Computed values

ωB97M-V//ωB97X-D3(BJ) gives the gas-phase dissociation Ca(allyl)2⁻ → Ca(allyl) + allyl⁻ (remark: not checked against measurements) a ΔE of dissociation at 0 K of 2.30 eV.